Simulation summary

| Formula | Symmetry | Method | D_calc [g/cc] | avg. NN distance rNN [Å] | Lattice parameter a [Å] | Lattice constant c [Å] | Average distance from the Ir site to its 12 nearest neighbors [Å] |
|---|---|---|---|---|---|---|---|
| IrTi2N | R-3m | r²SCAN | 10.17 | 2.232 | 2.922 | 20.01 | 2.822 |